compound	space group	system	theory	remark	result	experiment
Ce2IrPtSi2	Imm2	1 + 1 superlattice	r²SCAN	-	density 9.771 g/cm³; mean distance to the nearest neighbour 2.635 Å; lattice constant a 4.091 Å; lattice constant b 4.125 Å; lattice constant c 14.58 Å; mean distance from Pt to its 3 nearest neighbours 2.405 Å	-
HfBiTe	-	sheet, two layers, parallel, Te over Hf	r2SCAN+D3(BJ)	-	density of states within about 0.2 eV of the Fermi level 0.431 states/eV per atom; binding energy of the two layers 0.380 J/m²	-
HgAsP	Pmma	superlattice with 1/1 periodicity	PBEsol	-	formation energy 0.06 eV per atom	-
WN2	P-6m2	-	PET-OMAD-S (machine-learned potential)	-	formation energy -0.50 eV per atom	-
A15 InNb3	-	-	r²SCAN	-	density 8.754 g/cm³; mean distance to the nearest neighbour 2.731 Å; lattice constant a 5.305 Å; mean distance from In to its 12 nearest neighbours 2.966 Å	a = 5.303 Å (A15)
CuPdPtCo2Si	Pmm2	superlattice with 3/3 periodicity	PBEsol	-	formation energy 0.04 eV per atom	-
AgInAu8La2	P-4m2	superlattice with 2/2 periodicity	HSE06	-	density of states within about 0.4 eV of the Fermi level 0.360 states/eV per atom	-
BiCs2SbS4	P3m1	superlattice with 3/3 periodicity	HSE06	-	electron effective mass 0.28 electron masses	-
VLaN2	P4/mmm	-	HSE06	-	density of states within about 0.4 eV of the Fermi level 0.193 states/eV per atom	-
Ni2AuCuCo	Pmn2_1	superlattice with 2/2 periodicity	HSE06	-	density of states within about 0.4 eV of the Fermi level 0.301 states/eV per atom; spin polarisation near the Fermi level -22.52 %; largest spin moment on one atom 2.115 μB	-
AlOs4	I4/m	-	WC	-	calculated band gap 0.00 eV	-
Hg2Zn3MgTeSSe4	Cm	superlattice with 2/2 periodicity	HSE06	-	formation energy -0.71 eV per atom	-
CdSnSe	Cmme	-	r2SCAN-L	doubtful: it includes the strain energy of another functional's geometry	formation energy -0.22 eV per atom	-
MnB2	P6/mmm	-	r²SCAN	not the ground state	magnetic moment 0.97 μB per atom	saturation moment per atom = 0.0833 μB (AlB2 type, bulk magnetic measurements)
BaSrGa6Al2	P4mm	1 + 1 superlattice	r²SCAN	-	volume 22.0 Å³ per atom	-
TlRbLi2TeSe	Pmm2	3 + 3 superlattice	PBEsol	-	electron effective mass 0.46 electron masses	-
MgGeSbAs	I2_12_12_1	superlattice with 3/3 periodicity	PET-MAD-S 1.6 (machine-learned potential)	-	formation energy -0.22 eV per atom	-
CdCoLa2Mg	P4/mmm	-	mBEEF	-	formation energy -0.23 eV per atom	-
ZnMgSe2	Cmmm	superlattice with 1/1 periodicity	GLLB-SC	-	hole mass (harmonic mean over directions) 0.745 m_e	-
Y6AlMgC2	P4/mmm	superlattice with 2/2 periodicity	r2SCAN+D3(BJ)-ATM	-	density of states within about 0.4 eV of the Fermi level 0.608 states/eV per atom	-
CrVTi10	P-62m	superlattice with 1/1 periodicity	PBEsol+DMFT	-	largest lasting moment of a d shell in the paramagnet 2.813 μB; largest instantaneous moment of a d shell 3.292 μB	-
AuAgRb2C4	P-4m2	superlattice with 2/2 periodicity	evGW0@r2SCAN	-	calculated band gap 4.17 eV	-
Zr6CN2	P-31m	-	HSE06	-	formation energy -1.11 eV per atom	-
Ba4SbBiO	I4mm	-	MACE-MPA-0 (machine-learned potential)	-	bulk modulus 27 GPa	-